Simulation summary

compound & space group & functional & result \\
\hline
Ba2Fe2As4O11 & I4/mcm, no. 140 & r²SCAN+U shifted to the HSE06 gap & long-wavelength index of refraction 1.94; high-frequency relative permittivity 3.76; refractive index at a wavelength of 589 nm 2.00; long-wavelength Δn 0.014; birefringence value (Δn) at λ = 589 nm 0.016; Abbe number 22 \\
Sr2GeS4 & Ama2 & r²SCAN+rVV10 shifted to the HSE06 gap & long-wavelength index of refraction 2.18; high-frequency relative permittivity 4.75; refractive index at a wavelength of 589 nm 2.26; long-wavelength Δn 0.050; birefringence value (Δn) at λ = 589 nm 0.056; Abbe number 20 \\
MgMn2S4 & I41/amd, no. 141 & r²SCAN shifted to the HSE06 gap & long-wavelength index of refraction 2.94; high-frequency relative permittivity 8.65; refractive index at a wavelength of 589 nm 2.63; long-wavelength Δn 0.259; birefringence value (Δn) at λ = 589 nm 1.233; threshold energy for direct absorption of 1 per micrometer 1.20 eV \\
AlTi2O5 & Cmcm, no. 63 & r²SCAN+U shifted to the HSE06 gap & long-wavelength index of refraction 3.22; high-frequency relative permittivity 10.4; long-wavelength Δn 2.410; birefringence value (Δn) at λ = 589 nm 1.933; threshold energy for direct absorption of 1 per micrometer 0.67 eV; calculated absorption onset energy minus bandgap 0.14 eV \\